## Al3As2Sb [P63mc], (10-10) surface, 7.1 Å film
r²SCAN results
electron affinity χ: 3.8 eV

## GeP [R3m], two-dimensional crystal, 3-layer
r2SCAN+D3(BJ) results
remark: doubtful
electron affinity χ: 4.5 eV

## CuBaPS4(100) [I-4], 10.1 Å thick layer
HISS results
electron affinity χ: 2.3 eV

## 4H-AgI [P63mc], two-dimensional crystal, 3-layer
HISS results
electron affinity χ: 3.5 eV

## Al2Mg2S3Te2 [P-3m1], two-dimensional crystal, 2-layer
rVV10 results
electron affinity χ: 3.3 eV

## RuMg2H6(111) [Fm-3m], 7.6 Å thick layer
vdW-DF-C09 results
electron affinity χ: 2.2 eV

## TiZrO4(100) [P-421m], 4.7 Å thick layer
LDA results
electron affinity χ: 4.4 eV

## AlGaP2(11-20) [R-3m], 5.8 Å thick layer
PBEsol results
electron affinity χ: 4.9 eV

## KC2N5H4O6 [P1], two-dimensional crystal, 2-layer
rVV10 results
remark: doubtful
electron affinity χ: 3.8 eV

## GaSrN(100) [P4/nmm], 3.8 Å thick layer
mBEEF results
electron affinity χ: 1.6 eV

## V3PO7, (11-20)-oriented slab, approximately 8 Å thick, indexed in the ordered unit cell, with Ti on the outermost V sites
PBEsol+U results
electron affinity χ: 5.0 eV

## Cu2SnBr6 [R-3], sheet, 4 layers
HISS results
electron affinity χ: 5.1 eV